According to DFT (r2SCAN), one hydrogen atom at an oxygen vacancy site in a-InGaZnO₄ (cooling rate of 3 K/ps) (charge -1, H coordinated by In at 1.78 Å and Zn at 1.86 Å, nearest-neighbour O of H at 2.67 Å) (remark: a learned potential made the glass; this method's wavenumbers just missed their lab check) has a highest-frequency H vibrational mode (harmonic) of 1612 cm⁻¹ and a Bader charge of H of -0.39 e.
According to CCSD(T)//PBE0-D3(BJ), the gas-phase reaction Se(SiMe3)2 + NH3 → Se(SiMe3)(NH2) + SiHMe3 (remark: not checked against measurements; a lower saddle may have been missed; the barrier from the reactants' complex may be much higher) has an enthalpy of activation at 298 K (one step, relative to separated reactants) of 396.6 kJ/mol.
At the PBE0-D3(BJ)/SMD//B3LYP-D4 level, the Si-N cleavage reaction in silicon nitride wet etching by aqueous HF₂⁻ (model cluster Si(OH)₂F-NHSiH₃) (plus 3 explicit H2O, etchant conc. 1 M, proceeding associatively) (remark: this method missed its lab check) shows a ΔGPC relative to isolated reactants (T = 25 °C) of -31.4 kJ/mol.
At the B2GP-PLYP-D3(BJ)//ωB97X-D3(BJ) level, the gas-phase dissociative ionization e⁻ + SiMe2(OiPr) → SiMe(OiPr)⁺ + CH3 + 2 e⁻ (remark: not checked against measurements) shows a minimum energy thermochemically required for the reaction at 0 K of 9.79 eV.
According to r2SCAN ΔSCF on r2SCAN+rVV10 geometries, an N atom (in C9H16HfN2; bonded to 2 C and Hf; accepting an H bond from O) of the adsorbed product of the step O-Hf(C5H5)(NMe2)2* + H → O-Hf(C5H5)(NMe2)(NMeCH2)* + H2 (earlier: HfCp(NMe2)3 binds at O-H and loses NMe2 as HNMe2) on (101) face of alpha-cristobalite SiO₂ carrying 4.9 hydroxyls per square nanometre as single silanols (adsorbate coverage of 0.61 per nm²) (remark: not checked against measurements; the product may have lower forms) has a shift in N 1s core-electron binding energy (CEBE) from N coordinated to 2 C and one Hf in an isolated HfCp(NMe2)3 molecule of 0.53 eV, an initial-state contribution to the N 1s core-level shift relative to N bonded to 2 C and Hf in gas-phase HfCp(NMe2)3 of 1.03 eV and a ΔBE_final(N 1s) (screening term, vs N bonded to 2 C and Hf in gas-phase HfCp(NMe2)3) of -0.50 eV.
At the RPBE on r2SCAN+rVV10 geometries level, a single Ga atom on free-standing graphene with a three-atom vacancy (remark: the same calculation in r2SCAN+rVV10 missed its lab check) shows a depth of the deepest binding site below the free-atom energy (positive if bound) of 3.73 eV and a ΔE at the most stable site, relative to an adatom on the defect-free sheet of -3.25 eV.
At the optB88-vdW//r2SCAN+rVV10 level, the reaction MoCl5 → MoCl5* (between the inhibitors) at a full inhibitor layer of 1-hexyne (bound by BuCCH → C6H9* + ½ H2; 5.9 per nm²), less one molecule per cell, on bare Mo(110) (1.54 nm² cell) (remark: not checked against measurements; the top may be a constrained point on the way into the layer) shows an apparent barrier (transition state vs. separated reactants) of -0.66 eV.
According to binary-encounter-Bethe (BEB) theory on Hartree-Fock orbitals with an ωB97M-V threshold, gaseous WH3 (name: tungsten trihydride) (remark: not checked against measurements; Hartree-Fock's electronic state may differ from DFT's) has a maximum total electron ionization cross section σ_max of 7.04 Å² and a position of the maximum in the electron ionisation cross-section of 62 eV.